At the r2SCAN level, the (100) surface of Pu2Rh2In (space group No. 127) (film thickness 11.1 Å) shows a work function of 2.99 eV. At the MVS level, the (110) surface of HfTiNbPd (space group No. 99) (film thickness 11.5 Å) shows a work function of 4.23 eV. According to PBEsol, the (110) surface of NbFe2In (space group No. 225) (film thickness 4.3 Å) has a work function of 4.26 eV. According to LDA, the (100) surface of Ti3In (space group No. 139) (film thickness 6.0 Å) has a work function of 4.12 eV. According to LDA, the (100) surface of MoPd2 (space group No. 63) (film thickness 12.3 Å) has a work function of 5.23 eV. At the r2SCAN level, the (10-10) surface of Ca2RhAl3 (space group No. 194) (film thickness 14.4 Å) shows a work function of 2.91 eV. According to vdW-DF-cx, Sb substituting for W (next to 4 S and 2 Se) in a sheet of WSSe (12.5% Sb) has a work function of 5.35 eV. At the PBEsol level, a (110) slab of Ta2WCu (around 9 Å in thickness) shows a work function of 4.85 eV. At the HSE06 level, the (10-11) surface of CuAl4 (space group No. 166) (film thickness 7.3 Å) shows a work function of 4.38 eV. According to PBEsol, the (110) surface of ZrAu2Ga (space group No. 225) (film thickness 7.0 Å) has a work function of 4.46 eV. At the HSE06 level, the (11-20) surface of BaPdGe2 (space group No. 166) (film thickness 4.3 Å) shows a work function of 2.91 eV. According to PBEsol, the (11-20) surface of Hf2PSe (space group R3m) (5.4 Å film) has a work function of 3.77 eV. At the TM level, the (010) surface of Ta2W2C3Si (space group C2/m) (4.6 Å film) shows a work function of 4.57 eV. According to TM, the (100) surface of BaAgGaGe2 (space group I-4m2) (4.6 Å film) has a work function of 3.29 eV. At the HSE06 level, the (11-20) surface of Hf2Ta2CN3 (space group No. 164) (film thickness 7.7 Å) shows a work function of 4.23 eV. According to PBEsol, the (110) surface of ZrCoNiSn (space group No. 216) (film thickness 6.6 Å) has a work function of 3.99 eV. According to r2SCAN, the (10-10) surface of ScNi3Ga2 (space group No. 194) (film thickness 10.5 Å) has a work function of 4.50 eV. At the optB86b-vdW level, a (110) film of TiRuRhZn (about 8 Å thick, with Ni for the outermost Rh) shows a work function of 4.61 eV. According to TASK, Ta substituting for Hf in a sheet of HfSHBr (1 in 9) (remark: doubtful) has a work function of 4.87 eV. At the r2SCAN level, the (010) surface of PtAu5 (space group No. 65) (film thickness 6.0 Å) shows a work function of 5.11 eV. At the r2SCAN+SOC level, the (10-10) surface of Ti5Ru (space group No. 194) (film thickness 14.1 Å) shows a work function of 3.85 eV. According to HSE06, oxygen substituting for nitrogen (O_N) in a sheet of HfNAt (1 out of 8) (remark: doubtful) has a work function of 3.04 eV. According to HSE06, a (010) slab of BaRh2In5 (film thickness ~8 Å, plane indexed on the ordered lattice) has a work function of 3.56 eV. At the LDA level, a (0001) slab of RuIr2Co2 (ca. 10 Å thick, in the ordered crystal's own setting, outermost Ir sites occupied by Cu) shows a work function of 4.77 eV. At the PBEsol level, a (101) slab of Mg2PdSn2 (ca. 9 Å thick, in the ordered crystal's own setting, outermost Mg sites occupied by Cd) shows a work function of 4.03 eV. At the r2SCAN level, the (10-10) surface of Sc3Pt4In (space group No. 166) (film thickness 6.6 Å) shows a work function of 3.64 eV. At the r2SCAN level, the (001) surface of TiGa2 (space group No. 141) (film thickness 18.1 Å) shows a work function of 4.09 eV. At the r2SCAN level, the (100) surface of Pd3Te2 (space group Cmcm) (5.8 Å film) shows a work function of 4.64 eV. According to PBEsol, the (10-10) surface of Ti3Mo3Al2 (space group No. 155) (film thickness 6.1 Å) has a work function of 4.03 eV. At the HSE12s level, a (11-20) film of TiAgIn (about 9 Å thick, with Mg for the outermost Ag) (remark: doubtful) shows a work function of 3.84 eV. According to HISS, the (110) surface of half-Heusler LiGaSi (film thickness 10.3 Å) has a work function of 4.24 eV. According to vdW-DF3-opt1, the (11-20) surface of SrNiAl2 (space group R3m) (6.3 Å film) has a work function of 3.45 eV.